Q: What does r²SCAN give for the (010) face of ZrRh₄Ir (space group Cmmm)?
A: The work function φ is 4.62 eV.